Computed values

BaYBS4 (space group C2/m, #12) | r²SCAN | mean distance from the Y site to its 3 nearest neighbours: 2.768 Å